Computed values

Calculations on monoclinic Sn(PO₄)(OH)·H₂O in P2₁/c, #14 with r2SCAN yield a ρ_calc of 3.49 g/cc, a ΔE vs. competing phases of 76 meV per atom and a crystal binding energy relative to isolated atoms of 4.44 eV atom⁻¹.
Calculations on monoclinic Co₂As₂TeSe in P2₁, #4 with r²SCAN+rVV10 yield a ΔHf of -0.28 eV atom⁻¹.
With HSE06, we obtain for rhombohedral Ba₃Y₄O₉ in R3, #146 a volume of 16.9 A^3/atom.
With r2SCAN, we obtain for monoclinic Ba₄Ge₃O₁₀ in C2, #5 a modulus of rigidity (G) of 26 GPa and a Young's modulus of elasticity of 67 GPa.
With r²SCAN+rVV10, we obtain for trigonal BiIF₂ in P3m1, #156 a magnetic moment per atom of 0.00 Bohr magnetons per atom.
Calculations on δ-VO(PO₄) with GW (G0W0@r²SCAN) yield a calculated electronic band gap of 3.97 eV.
With r²SCAN+rVV10, we obtain for monoclinic KPb₆MoS₂₄ in Pm, #6 a magnetic moment per atom of 0.04 Bohr magnetons per atom.
Calculations on the (310) surface of Ba4Bi2Te in I-42d with r²SCAN+rVV10 (remark: may be polar) yield a surface energy of 0.65 J m⁻².